1. AgBr2 [C2/m]: HSEsol volume per atom 33.4 Å^3/atom
2. BaLuCuTeS2 [Cmcm]: DFT-HSE06 E_form -1.69 eV per atom
3. CsCl-type LiAg [Pm-3m]: DFT-r2SCAN net magnetic moment μ 0.00 μB per atom
4. sodium tin trichloride [Imm2]: r2SCAN+rVV10 mass density 2.92 g/cm^3, cohesive energy (E_coh) 3.24 eV per atom
5. Co2VO6 [P4_2/mnm]: DFT-r2SCAN net magnetic moment μ 0.11 μB per atom
6. LiCaAuSn [F-43m]: DFT-PBE volume per atom 20.9 Å^3/atom
7. Co3SbO6 [R3]: r2SCAN+U E_form -1.41 eV per atom
8. CrTi3O6 [Ia-3]: r2SCAN+U+rVV10 largest atomic magnetic moment 2.53 Bohr magnetons, magnetisation μ_0M 0.65 T, energy advantage of parallel spin alignment over the best alternative arrangement 8.6 meV per magnetic atom
9. Tl3BiTe3 [Cc]: DFT-HSE06 calculated energy gap 0.58 eV
10. Fe2VS4 [Pc]: r2SCAN+rVV10 volume per atom 16.7 Å^3/atom
11. LuAuOSe [Cmme]: vdW-DF-cx E_form -1.88 eV per atom
12. LiCuCrO4 [I-4]: DFT-r2SCAN volume per atom 12.4 Å^3/atom
13. Co2Ni2B [Ibam]: DFT-r2SCAN mass density 8.53 g/cm^3, cohesive energy (E_coh) 5.01 eV per atom, total DOS at the Fermi energy 0.743 per eV per atom
14. arsenic(III) oxide [Fdd2]: r2SCAN+D4 E_form -1.24 eV per atom [experiment: As2O3 (phase not stated): formation enthalpy = -1.34 eV/atom (298 K)]
15. Na2ZrGe2O7 [P-1]: DFT-r2SCAN volume per atom 13.4 Å^3/atom
16. LiBe(CO3)F [R3]: DFT-HSE06 net magnetic moment μ 0.00 μB per atom
17. BaAgSb [P6_3/mmc]: DFT-HSE06 calculated energy gap 0.53 eV
18. celestine (strontium sulfate): diffusion Monte Carlo on cohesion (with LDA's fixed nodes, against r2SCAN) change in cohesive energy on going from DFT to diffusion QMC -0.10 eV per atom
19. Pr2Mo2Si4C [Cmmm]: DFT-PBE E_form -0.51 eV per atom
20. Ca5Bi3O12 [P-62m]: DFT-r2SCAN calculated energy gap 0.00 eV
21. Ni2MnGe [I4/mmm]: DFT-r2SCAN net magnetic moment μ 1.22 μB per atom
22. Hg2HfF8 [P2_1/c]: a learned potential, on a structure that the potential relaxed and DFT didn't V_MLIP (MLIP-relaxed geometry, not DFT-relaxed) 12.94 Å^3/atom, formation energy from a machine-learning potential on its own relaxed structure without DFT relaxation -2.656 eV per atom, ΔE_MLIP vs. competing phases (MLIP-relaxed, not DFT-relaxed) 21 meV per atom
23. Sr2CrO3Br [P4/nmm]: r2SCAN+U+rVV10 net magnetic moment μ 0.00 μB per atom
24. KOH·3H2O [Cmm2]: PBE0 PBE0 band gap 7.05 eV